non-crystalline Al₂O₃ with 7.2 surface OH groups per square nanometer, reaction O-H* + InMe3 → O-InMe2* + CH4 (InMe3 = trimethylindium), in-plane cell area 1.11 nm², pressure of the gas 10 Pa
functional: transition-state theory on HSE06-D3(BJ)//r2SCAN+rVV10
remark: not checked against measurements; one patch of a glass that a learned potential made; the slab has a lower form; with estimated vibrations
Arrhenius activation energy of desorption of the gaseous product (250 °C): 0.23 eV
log10 of the rate constant of desorption of the gaseous product in s⁻¹ (250 °C): 12.5

gaseous MoH(OH)(CO)5
functional: ωB97X-D3(BJ)
dipole moment: 1.02 D

isolated neutral Sr–Cs diatomic system, unrestricted formalism, lowest electronic state obtained
functional: scalar-relativistic r2SCAN
net number of unpaired spins (0.35 Å apart): 3
net number of unpaired spins (0.4 Å apart): 1
net number of unpaired spins (0.45 Å apart): 1
net number of unpaired spins (0.5 Å apart): 3
net number of unpaired spins (0.6 Å apart): 1
net number of unpaired spins (0.7 Å apart): 1

L12 ScIn₃, geometry optimized at the r²SCAN level
functional: LAK + Boltzmann transport with a constant mean free path
remark: the same calculation in r2SCAN missed its lab check
apparent carrier density from the size of the mean Hall coefficient at 295 K: 2.34 ×10²² cm⁻³
Hall mobility at 295 K per nm of mean free path: 2.23 cm²/(V s)

Ca-Pt compound CaPt₂ (space group P6₃/mmc), geometry optimized at the r²SCAN level
functional: LAK + Boltzmann transport with a constant mean free path
remark: not checked against measurements
transverse orbital magnetoresistance Δρ/ρ (averaged over three axes, with field times mean free path at 100 T nm): 2.5 %
transverse orbital magnetoresistance Δρ/ρ (averaged over three axes, with field times mean free path at 1000 T nm): 74 %
longitudinal orbital magnetoresistance Δρ/ρ (averaged over three axes, with field times mean free path at 100 T nm): 1.2 %
longitudinal orbital magnetoresistance Δρ/ρ (averaged over three axes, with field times mean free path at 1000 T nm): 16 %

the gas-phase dissociation Al(NEtMe)2 → Al(NEtMe) + NEtMe
functional: r2SCAN-D4//ωB97X-D3(BJ)
remark: not checked against measurements
bond dissociation energy at 0 K: 2.04 eV

a-InGaZnO₄, Zn atom (neighbours O at 1.90, 1.93, 1.98 and 2.03 Å; nearest metal Ga at 2.99 Å; 2.45 Å from the defect) at interstitial H (charge +1; as a hydroxyl; nearest metals Ga at 2.3 Å, Zn at 2.5 Å, Zn at 2.5 Å, In at 2.6 Å and Zn at 2.7 Å)
functional: LAK ΔSCF on r2SCAN geometries
remark: not checked against measurements; a learned potential made the glass; without the cell's charged background, about 0.2 eV higher per unit of positive charge
core-level Zn 2p binding-energy shift (relative to its element's mean in the defect-free film): 0.06 eV

bare Ru(0001) surface, O atom (bonded to C, and to 3 Ru of the surface) of intact adsorbed acetone, adsorbate coverage of 0.99 per nm²
functional: r2SCAN+rVV10
bond length O-C: 1.40 Å
shortest bond length O-Ru (to the surface): 2.13 Å
longest bond length O-Ru (to the surface): 2.20 Å
height above the adsorbate-free surface's top heavy atom: 1.5 Å

hydroxylated α-cristobalite SiO₂(101) with 4.9 single silanols per nm², reaction O-H* + SiPh(OMe)3 → O-Si(OMe)3* + C6H6 (first ligand exchange), 1.63 nm² simulation cell
functional: transition-state theory on rev-vdW-DF2//r2SCAN+rVV10
remark: r2SCAN+rVV10 missed its lab check on barriers
log10 of the rate constant of crossing the barrier in s⁻¹ (from the adsorbed state, 100 °C): -7.2
log10 of the rate constant of crossing the barrier in s⁻¹ (from the adsorbed state, 200 °C): -3.0
log10 of the rate constant of crossing the barrier in s⁻¹ (from the adsorbed state, 300 °C): -0.3
log10 of the rate constant of crossing the barrier in s⁻¹ (from the adsorbed state, 400 °C): 1.7

conversion of adsorbed Co(CH₂CHCH₂)(CO)₃ and adsorbed hydrogen into adsorbed Co(CO)₃ and adsorbed CH₃CHCH₂ on Co/Si-terminated CoSi(100)
functional: r2SCAN+rVV10//rev-vdW-DF2
remark: this method puts whole depositions too far uphill; the energy of spin polarization is rev-vdW-DF2's; the slab's lower magnetic state isn't used
reaction energy (each species adsorbed separately): -1.74 eV

OH/NH-covered β-Si₃N₄(0001), with 6.0 OH nm⁻² and 6.0 NH nm⁻², reaction [C4H12NSi]* + Ru(tmm)(CO)3 → [C4H12NSi]Ru(tmm)(CO)2* + CO (Ru(tmm)(CO)3 = tricarbonyl(trimethylenemethane)ruthenium) at a full inhibitor layer of bis(dimethylamino)dimethylsilane (bound by SiMe2(NMe2)2 + H* → SiC4H12N* + C2H7N; 2.0 per nm²), less one molecule per cell,, 1.50 nm² periodic slab model
functional: rev-vdW-DF2//r2SCAN+rVV10
remark: not checked against measurements; an unconfirmed saddle; the slab has a lower form
transition-state energy (relative to the separated reactants): 1.71 eV
activation barrier (from the adsorbed state): 2.35 eV

the reaction Ir(CO)4* → Ir(CO)3* + CO* on Ir(111)
functional: harmonic transition-state theory on optB88-vdW//rev-vdW-DF2
remark: the same calculation in rev-vdW-DF2 missed its lab check on barriers; a ligand is bound by another atom than usual
log10 of the forward rate constant in s⁻¹ (200 °C): 12.4
log10 of the forward rate constant in s⁻¹ (300 °C): 12.6
log10 of the forward rate constant in s⁻¹ (400 °C): 12.7

gas-phase EI fragmentation pathway (SiH₃)₂O + e⁻ → SiH₂(OSiH₃) + H⁺ + 2e⁻
functional: B2GP-PLYP-D3(BJ)//ωB97X-D3(BJ)
remark: not checked against measurements
thermochemical threshold energy at 0 K: 17.44 eV

dissociative ionization of gas-phase ClOF by electron impact to give ClO⁺ + F + 2e⁻
functional: ωB97M-V//ωB97X-D3(BJ)
remark: not checked against measurements
thermochemical threshold energy at 0 K: 12.35 eV

Zn interstitial in a-InGaZnO₄, charge state q = +2, lowest-energy site per supercell, averaged over supercells
functional: r2SCAN
remark: a learned potential made the glass
Bader charge of Zn: 1.31 e
net spin moment: 0 μB

amorphous multicomponent oxide with In, Ga and Zn cations in a mole ratio of 5:1:3, In atom (bonded to 5 O; 2.09 Å from the defect) at an O vacancy (charge +2; the missing O was bonded to 4 In; nearest metals In at 2.1 Å, In at 2.4 Å, In at 2.5 Å, In at 2.6 Å and Zn at 3.7 Å)
functional: r2SCAN
remark: not checked against measurements; a learned potential made the glass; without the cell's charged background, about 0.2 eV higher per unit of positive charge; with the core hole its sign may differ
initial-state In 1s binding-energy shift (relative to its element's mean in the defect-free film): 0.25 eV
initial-state In 1s binding-energy shift (relative to the same atom without the defect): 0.10 eV

isolated neutral Cr–Sr diatomic system, lowest-energy electronic solution found, vs. two non-interacting atoms
functional: scalar-relativistic ωB97M-V
remark: not checked against measurements
interaction energy (2 Å apart): 3.102 eV
interaction energy (2.2 Å apart): 1.738 eV
interaction energy (2.4 Å apart): 0.754 eV
interaction energy (2.6 Å apart): 0.147 eV
interaction energy (2.8 Å apart): -0.198 eV

La-doped wurtzite Al₀.₆₇Sc₀.₃₃N with La on 4.17% of cation sites, zero pressure, one Al₃₀Sc₁₆La₂N₄₈ SQS
functional: r2SCAN+rVV10
effective coordination number of Al: 4.0
mean bond length of Al: 1.913 Å
effective coordination number of Sc: 4.0
mean bond length of Sc: 2.085 Å
effective coordination number of La: 4.1
mean bond length of La: 2.335 Å

the gas-phase ligand exchange SiHCl3 + BH3 → SiH2Cl2 + BH2Cl
functional: ωB97M-V//ωB97X-D3(BJ)
remark: not checked against measurements
activation enthalpy at 298 K (from separated reactants, singlet path): 50.1 kJ/mol

gas-phase dissociative ionization e⁻ + Ga(OEt) → Ga + OEt⁺ (rearranged) + 2 e⁻
functional: CCSD(T)//ωB97X-D3(BJ)
remark: not checked against measurements
thermochemical threshold energy at 0 K: 10.45 eV

gallium grain boundary diffusion in fcc gold at the Σ9 (221)[11̄0] symmetric tilt GB
functional: RPBE
remark: the same calculation in r2SCAN missed its lab check
segregation energy from its most stable site in bulk Au (negative if bound): -0.23 eV

reaction Si(CH3)(N(C(CH3)(NCH3))(CH3))* → SiN(C(CH3)(NCH3))(CH3)* + CH3* on Cu(111)
functional: rev-vdW-DF2
Si-C distance in the transition state (breaking bond): 2.84 Å
magnitude of the transition state's imaginary frequency (rigid slab): 113 cm-1
net Bader charge on the adsorbate in the transition state: 0.10 e
zero-point correction to the forward barrier: -0.02 eV

amorphous In-Ga-Zn oxide (In:Ga:Zn = 2:1:1), In atom (bonded to 6 O; 2.69 Å from the defect) at interstitial H (charge -1; as a hydroxyl; nearest metals In at 2.5 Å, In at 2.7 Å, Zn at 2.8 Å, Zn at 2.8 Å and In at 2.9 Å)
functional: HSE06 on r2SCAN geometries
remark: such values missed their lab check, which had only other elements; a learned potential made the glass; the structure isn't a minimum in HSE06; metals trap two of the electrons, and in HSE06 such forms are almost never as stable as charge +1; includes a lasting rearrangement of the glass
quadrupole coupling C_Q of ¹¹⁵In: 162 MHz

Ti at the coincidence interface of Rh(111) with β-Si3N4(0001), one solute atom per 1.56 nm², matched at 25:3 surface cells, rotated by 30°, Si3N4 strained by 2% and 2%
functional: PBEsol
remark: the same calculation in r2SCAN missed its lab check; an idealized interface, with no sites tried inside the Si3N4; includes a transfer of charge that parted faces wouldn't have
Rice-Wang change in the work of separation per solute atom (negative if embrittling) (solute on the Si3N4 fracture surface): 1.65 eV